[ωB97M-V//ωB97X-D3(BJ)] gas-phase dissociative ionization e⁻ + GeMeI → GeMe + I⁺ + 2 e⁻ (remark: not checked against measurements): thermochemical threshold energy at 0 K = 13.12 eV
[CCSD(T)//ωB97X-D3(BJ)] reaction CH₂OH(g) + e⁻ → HOCH(g) + H⁻(g), parent molecule: hydroxymethyl radical (remark: not checked against measurements): thermochemical threshold energy at 0 K = 2.74 eV
[PBE0-D3(BJ)//ωB97X-D3(BJ)] gas-phase dissociative ionization e⁻ + CuCp(SMe2) → Cu(SMe2)⁺ + Cp + 2 e⁻ (remark: not checked against measurements): thermochemical threshold energy at 0 K = 8.94 eV
[CCSD(T)//ωB97X-D3(BJ)] dipolar dissociation (DD) channel e⁻ + IrFCl₃ → Cl⁻ + [IrFCl₂]⁺ + e⁻ (gas phase) (remark: not checked against measurements; a ground state's spin is unsure): thermochemical threshold energy at 0 K = 8.63 eV